pristine Mo(110), surface Mo atom (bonded to 10 Mo, and to Cl of the adsorbate; level with the adsorbate-free surface's top heavy atom; one of 4 alike) beside reacted BCl3 (split into BCl (on Mo) and 2 × Cl (on Mo)), areal coverage of 0.89 per square nanometer by RPBE ΔSCF on r2SCAN+rVV10 geometries (remark: its lab check passed, but had no case like this; other products may be lower) -> Mo 3d5/2 BE (vs. E_F, one-point calibration to experiment) 227.73 eV, E_B(Mo 3d5/2) − E_B(substrate Mo 3d5/2) -0.16 eV